1. Nb2Pt2SeS3Te4, sheet: r²SCAN calculated bandgap energy 0.00 eV
2. La<sub>2</sub>Ru<sub>2</sub>SnSi [P4mm]: HSE calculated bandgap energy 0.00 eV
3. Hg<sub>2</sub>Zn<sub>4</sub>SSe<sub>5</sub> [Cm]: r²SCAN calculated bandgap energy 0.80 eV
4. Zr2Rh2In [P4/mbm], (100) surface, 7.5 Å film: HSE calculated bandgap energy 0.00 eV
5. Y<sub>2</sub>PdAg [P4/mmm], (110)-oriented surface, 19.8 Å thin film: HSE calculated bandgap energy 0.00 eV
6. ScWN3 [P21/m], (010) surface, 3.5 Å film: HSE calculated bandgap energy 2.42 eV
7. VW<sub>2</sub> [I4/mmm], (001)-oriented surface, 9.2 Å thin film: HSE calculated bandgap energy 0.00 eV
8. La3RuIn [P63/mmc], (10-10) surface, 13.0 Å film: HSEsol calculated bandgap energy 0.00 eV
9. Ni<sub>3</sub>Ge [Pmmn], (001)-oriented surface, 8.6 Å thin film: r²SCAN calculated bandgap energy 0.00 eV
10. MgCdHg<sub>4</sub>S<sub>6</sub> [Cm]: SCAN0 calculated bandgap energy 2.05 eV
11. Ta<sub>2</sub>W, slab model of the (001) surface, t ≈ 10 Å, outermost Ta atoms replaced with Ti: HSEsol calculated bandgap energy 0.00 eV
12. Mg<sub>4</sub>Pt<sub>2</sub>Ag<sub>5</sub>Pd [Cm]: HSE calculated bandgap energy 0.00 eV